Calculated properties

hexagonal Ti3Co3GeSi2 in P-62m by MACE-MPA-0 (machine-learned potential) (remark: without LO-TO splitting) -> highest-frequency Γ mode without LO–TO splitting 409 1/cm
orthorhombic Sc5Ni4Ge2Si4 in Immm by PBE -> magnetic moment 0.0 μB per atom
cubic Cs3AlF6, uniaxially strained by +2% along [111] by PBE -> E(ε) − E(0) -0.009 meV atom⁻¹, uniaxial stress σ (positive in tension) 0.098 GPa
La3Mn3Al2C2 in P-4m2, at 8 GPa by r²SCAN -> density of states N(E) averaged over approximately E_F ± 0.2 eV 0.493 states/eV per atom, spin polarization near E_F -4.79 %, maximum local spin moment 3.644 Bohr magnetons
rhombohedral Hf3Zr2N5 in R-3m, [010] axis strained by +3%, remaining dimensions unchanged by PBE -> density of states N(E) averaged over approximately E_F ± 0.2 eV 0.326 states/eV per atom, E(ε) − E(0) 14.32 meV atom⁻¹, uniaxial stress σ (positive in tension) 12.76 GPa
L12 FeNi3 in Pm-3m by PBEsol -> unit cell dimension a 3.487 Å, crystallographic density D_x 9.080 g/cm3, average nearest-neighbour interatomic distance 2.466 Å, shortest bond length from Fe to its first coordination sphere 2.466 Å, largest Fe–ligand distance in the first coordination shell 2.466 Å; vs measured: a = 3.54 Å (L1_2)
B2 AuLi by PBEsol -> crystallographic density D_x 11.59 g/cm3, unit cell dimension a 3.080 Å
monoclinic HfZrO4 in P2_1, (010) in-plane biaxial strain of +3.6%, no out-of-plane cell relaxation by PBE0@PBE -> theoretical minimum direct band gap 6.515 eV